rev-vdW-DF2//r2SCAN+rVV10 run on bulk solid CdF2 (space group Fm-3m), etch reaction CdF2(s) + 2 C2H6(g) → Cd(C2H5)2(g) + 2 HF(g) (remark: only r2SCAN+rVV10 has a lab check's verdict) finished: ΔE_overall per atom removed = 4.09 eV
rev-vdW-DF2//r2SCAN+rVV10 run on α-PdCl2(110), reaction Pd* + 2 Cl* + HI(g) → Pd vacancy + PdClI(g) + HCl(g) at a top Pd atom (originally bonded to 4 Cl), cell area 1.55 nm² (remark: r2SCAN+rVV10 missed its lab check on which materials etch; another spin state is close in energy) finished: ΔE_overall per atom removed = 4.02 eV
r2SCAN+rVV10 run on ZrO2(-111) (monoclinic, fluorinated surface, 18.0 F/nm²), reaction Zr* + 4 F* + 2 CH4(g) → Zr vacancy + ZrF2(CH3)2(g) + 2 HF(g) at a top Zr atom (originally bonded to 6 F; already out on the surface, 6.4 Å from its lattice site), rebuilt surface structure, A_cell = 1.33 nm² (remark: this method missed its lab check on which materials etch; the surface has many rebuilt forms, and lower ones may exist; the surface is metastable, as it has a lower form) finished: ΔE_overall per atom removed = 7.40 eV
rev-vdW-DF2//r2SCAN+rVV10 run on bulk ScF3 (space group Pm-3m), etch reaction ScF3(s) + H2O(g) → ScF2(OH)(g) + HF(g) (remark: only r2SCAN+rVV10 has a lab check's verdict) finished: ΔE_overall per atom removed = 3.85 eV
HSE06-D3(BJ)//r2SCAN+rVV10 run on bulk solid BaF2 (space group Fm-3m), etch reaction BaF2(s) + 2 pyridine(g) → BaF2(py)2(g) (py = pyridine) (remark: only r2SCAN+rVV10 has a lab check's verdict) finished: ΔE_overall per atom removed = 2.63 eV
HSE06-D3(BJ)//r2SCAN+rVV10 run on 6-coordinate surface site on α-AlF3(01-12), reaction Al* + 3 F* + 3 Sn(acac)2(g) → Al vacancy + Al(acac)3(g) + 3 SnF(acac)(g) at a top Al atom (originally bonded to 6 F), cell area 1.92 nm² (remark: r2SCAN+rVV10 missed its lab check on which materials etch) finished: ΔE_overall per atom removed = 3.44 eV
rev-vdW-DF2//r2SCAN+rVV10 run on 5-fold site on the GaF3(01-12) surface, reaction Ga* + 3 F* + NMe3(g) → Ga vacancy + GaF3(NMe3)(g) at a top Ga atom (originally bonded to 5 F), cell area 2.01 nm² (remark: not checked against measurements) finished: ΔE_overall per atom removed = 1.94 eV
HSE06-D3(BJ)//r2SCAN+rVV10 run on bulk solid Al2O3 (space group R-3c), etch reaction 1/2 Al2O3(s) + 3 HCl(g) + 2 PEt3(g) → AlCl3(PEt3)2(g) + 1.5 H2O(g) (remark: only r2SCAN+rVV10 has a lab check's verdict) finished: ΔE_overall per atom removed = -1.07 eV
rev-vdW-DF2//r2SCAN+rVV10 run on chlorinated m-HfO2(-111), Cl areal density 9.2 × 10¹⁴ cm⁻², reaction Hf* + 4 Cl* + 4 CH3COOH(g) → Hf vacancy + Hf(CH3COO)4(g) + 4 HCl(g) at a top Hf atom (originally bonded to 4 O and 3 Cl), cell area 1.31 nm² (remark: r2SCAN+rVV10 missed its lab check on which materials etch; includes the strain of a crowded layer; may include a rearrangement of the surface) finished: ΔE_overall per atom removed = 0.49 eV
rev-vdW-DF2//r2SCAN+rVV10 run on fluorinated bixbyite Y2O3(111) with 3.1 F/nm², reaction Y* + 3 F* + 2 H2(g) → Y vacancy + YH2F(g) + 2 HF(g) at a top Y atom (originally bonded to 3 O and 3 F), cell area 1.94 nm² (remark: r2SCAN+rVV10 missed its lab check on which materials etch) finished: ΔE_overall per atom removed = 12.69 eV
RPBE//r2SCAN+rVV10 run on fluorinated anatase TiO2(101), with 10.3 F per nm², reaction Ti* + 4 F* + 2 SiI4(g) → Ti vacancy + TiF2I2(g) + 2 SiFI3(g) at a top Ti atom (originally bonded to 4 O and 2 F), cell area 1.16 nm² (remark: r2SCAN+rVV10 missed its lab check on which materials etch) finished: ΔE_overall per atom removed = 0.89 eV
r2SCAN+rVV10 run on (10-10) LaCl3 surface, reaction La* + 3 Cl* + 3 NH3(g) → La vacancy + La(NH2)3(g) + 3 HCl(g) at a top La atom (originally bonded to 8 Cl), cell area 1.96 nm² (remark: this method missed its lab check on which materials etch) finished: ΔE_overall per atom removed = 9.56 eV
HSE06-D3(BJ)//r2SCAN+rVV10 run on bulk solid FeF3 (space group R-3c), etch reaction FeF3(s) + 2 HCl(g) → FeFCl2(g) + 2 HF(g) (remark: only r2SCAN+rVV10 has a lab check's verdict) finished: ΔE_overall per atom removed = 1.91 eV
r2SCAN+rVV10 run on CoCl2(10-14) slab with one more CoCl2 unit, reaction Co* + 2 Cl* + HBr(g) → CoClBr(g) + HCl(g) at the added Co atom (originally bonded to 4 Cl), cell area 1.49 nm² (remark: this method missed its lab check on which materials etch) finished: ΔE_overall per atom removed = 1.28 eV